formula  symmetry  method  result
intermetallic Ca2Pt2In  C2/c  DFT (r2SCAN)  solar absorptance αs (flat surface) 43 %; localized surface plasmon resonance quality factor −ε1/ε2 at 532 nm 0.22; power reflection coefficient at 532 nm 53 %; visible light transmittance of a film 10 nm thick 30 %; absolute reflectance anisotropy between polarizations at 532 nm 8 points
hafnium zinc nitride Hf3ZnN  Cmcm  r2SCAN+rVV10  solar absorptance αs (flat surface) 49 %; localized surface plasmon resonance quality factor −ε1/ε2 at 1550 nm 0.43; power reflection coefficient at 1550 nm 64 %; absolute reflectance anisotropy between polarizations at 1550 nm 35 points
lithium gold indium antimonide Li6Au3In2Sb  I-4m2  DFT (r2SCAN)  solar absorptance αs (flat surface) 34 %; localized surface plasmon resonance quality factor −ε1/ε2 at 633 nm 1.38; power reflection coefficient at 633 nm 70 %; visible light transmittance of a film 10 nm thick 60 %; absolute reflectance anisotropy between polarizations at 633 nm 4 points; middle principal plasma frequency normalised by the highest 1
potassium thorium selenide KTh2Se6  I4/mmm  r2SCAN+rVV10  solar absorptance αs (flat surface) 56 %; localized surface plasmon resonance quality factor −ε1/ε2 at 633 nm 0.00; power reflection coefficient at 633 nm 42 %; visible light transmittance of a film 200 nm thick 1 %; absolute reflectance anisotropy between polarizations at 633 nm 25 points
intermetallic MgCd5Zn2  Amm2  DFT (r2SCAN)  solar absorptance αs (flat surface) 14 %; localized surface plasmon resonance quality factor −ε1/ε2 at 532 nm 2.36; power reflection coefficient at 532 nm 87 %; visible light transmittance of a film 10 nm thick 13 %; absolute reflectance anisotropy between polarizations at 532 nm 2 points
calcium palladium boride CaPd3B  Pm-3m  DFT (r2SCAN)  solar absorptance αs (flat surface) 44 %; localized surface plasmon resonance quality factor −ε1/ε2 at 800 nm 0.00; power reflection coefficient at 800 nm 40 %; visible light transmittance of a film 10 nm thick 23 %; absolute reflectance anisotropy between polarizations at 800 nm 0 points
calcium mercury nitride Ca2HgN  P6_3/mmc  r2SCAN+rVV10  solar absorptance αs (flat surface) 49 %; localized surface plasmon resonance quality factor −ε1/ε2 at 1550 nm 1.92; power reflection coefficient at 1550 nm 71 %; visible light transmittance of a film 10 nm thick 53 %; absolute reflectance anisotropy between polarizations at 1550 nm 43 points; middle principal plasma frequency normalised by the highest 1
intermetallic Li5Hg3  P4/mmm  DFT (r2SCAN)  solar absorptance αs (flat surface) 14 %; localized surface plasmon resonance quality factor −ε1/ε2 at 633 nm 2.79; power reflection coefficient at 633 nm 87 %; visible light transmittance of a film 10 nm thick 39 %; absolute reflectance anisotropy between polarizations at 633 nm 0 points; middle principal plasma frequency normalised by the highest 1
intermetallic YPd2Tl  Fm-3m  DFT (r2SCAN)  solar absorptance αs (flat surface) 34 %; localized surface plasmon resonance quality factor −ε1/ε2 at 633 nm 1.24; power reflection coefficient at 633 nm 65 %; visible light transmittance of a film 10 nm thick 60 %; absolute reflectance anisotropy between polarizations at 633 nm 0 points; middle principal plasma frequency normalised by the highest 1
intermetallic BaAl2  Fd-3m  DFT (r2SCAN)  solar absorptance αs (flat surface) 36 %; localized surface plasmon resonance quality factor −ε1/ε2 at 250 nm 1.06; power reflection coefficient at 250 nm 60 %; visible light transmittance of a film 10 nm thick 24 %; absolute reflectance anisotropy between polarizations at 250 nm 0 points
intermetallic LuIn3  Pm-3m  DFT (r2SCAN)  solar absorptance αs (flat surface) 27 %; localized surface plasmon resonance quality factor −ε1/ε2 at 532 nm 0.95; power reflection coefficient at 532 nm 73 %; visible light transmittance of a film 10 nm thick 16 %; absolute reflectance anisotropy between polarizations at 532 nm 0 points
intermetallic NaBa2Au3  P-3m1  DFT (r2SCAN)  solar absorptance αs (flat surface) 49 %; localized surface plasmon resonance quality factor −ε1/ε2 at 633 nm 0.12; power reflection coefficient at 633 nm 25 %; VLT of a 10 nm film 73 %
intermetallic CaMg2Pd  Cmcm  DFT (r2SCAN)  solar absorptance αs (flat surface) 24 %; localized surface plasmon resonance quality factor −ε1/ε2 at 633 nm 1.89; power reflection coefficient at 633 nm 79 %; visible light transmittance of a film 10 nm thick 46 %; absolute reflectance anisotropy between polarizations at 633 nm 14 points; mean interband contribution to Im ε between 800 and 2500 nm 33.3
HfTaB4  P6/mmm  r2SCAN+rVV10  solar absorptance αs (flat surface) 34 %; localized surface plasmon resonance quality factor −ε1/ε2 at 633 nm 0.46; power reflection coefficient at 633 nm 61 %; absolute reflectance anisotropy between polarizations at 633 nm 3 points
Ti2Rh  I4/mmm  DFT (r2SCAN)  solar absorptance αs (flat surface) 39 %; localized surface plasmon resonance quality factor −ε1/ε2 at 800 nm 0.00; power reflection coefficient at 800 nm 57 %; visible light transmittance of a film 10 nm thick 14 %
rock-salt TiC  Fm-3m  DFT (r2SCAN)  solar absorptance αs (flat surface) 49 %; localized surface plasmon resonance quality factor −ε1/ε2 at 633 nm 0.00; power reflection coefficient at 633 nm 48 %; absolute reflectance anisotropy between polarizations at 633 nm 0 points; middle principal plasma frequency normalised by the highest 1; visible light transmittance of a film 10 nm thick 26 %
intermetallic Ca2Mg2Cd  I4/mmm  DFT (r2SCAN)  solar absorptance αs (flat surface) 25 %; localized surface plasmon resonance quality factor −ε1/ε2 at 532 nm 1.93; power reflection coefficient at 532 nm 78 %; visible light transmittance of a film 10 nm thick 40 %; absolute reflectance anisotropy between polarizations at 532 nm 6 points
intermetallic Pd2Tl  P6_3/mmc  DFT (r2SCAN)  solar absorptance αs (flat surface) 35 %; localized surface plasmon resonance quality factor −ε1/ε2 at 633 nm 0.49; power reflection coefficient at 633 nm 60 %; visible light transmittance of a film 10 nm thick 32 %
intermetallic Li2PdPt  R-3m  DFT (r2SCAN)  solar absorptance αs (flat surface) 38 %; localized surface plasmon resonance quality factor −ε1/ε2 at 633 nm 0.79; power reflection coefficient at 633 nm 58 %; visible light transmittance of a film 10 nm thick 50 %
intermetallic CaPdIn4  Cmcm  DFT (r2SCAN)  solar absorptance αs (flat surface) 29 %; localized surface plasmon resonance quality factor −ε1/ε2 at 633 nm 0.67; power reflection coefficient at 633 nm 71 %; visible light transmittance of a film 10 nm thick 21 %; absolute reflectance anisotropy between polarizations at 633 nm 4 points
lithium gold antimonide Li2AuSb  F-43m  DFT (r2SCAN)  solar absorptance αs (flat surface) 56 %; localized surface plasmon resonance quality factor −ε1/ε2 at 250 nm 0.83; power reflection coefficient at 250 nm 61 %; visible light transmittance of a film 10 nm thick 32 %; absolute reflectance anisotropy between polarizations at 250 nm 0 points
AlB2-type ThAl2  -  DFT (r2SCAN)  solar absorptance αs (flat surface) 39 %; localized surface plasmon resonance quality factor −ε1/ε2 at 800 nm 0.00; power reflection coefficient at 800 nm 60 %; visible light transmittance of a film 10 nm thick 20 %
intermetallic Sr3Pt  Cmcm  DFT (r2SCAN)  solar absorptance αs (flat surface) 42 %; localized surface plasmon resonance quality factor −ε1/ε2 at 633 nm 0.71; power reflection coefficient at 633 nm 60 %; visible light transmittance of a film 10 nm thick 53 %; absolute reflectance anisotropy between polarizations at 633 nm 8 points; mean interband contribution to Im ε between 800 and 2500 nm 30.8
intermetallic Sc2MgGa2  P4/mbm  DFT (r2SCAN)  solar absorptance αs (flat surface) 42 %; localized surface plasmon resonance quality factor −ε1/ε2 at 250 nm 0.05; power reflection coefficient at 250 nm 45 %; visible light transmittance of a film 10 nm thick 34 %